First-principles data

r2SCAN+rVV10 gives K3VS4 in Pnma, #62 a bulk modulus K of 23 GPa.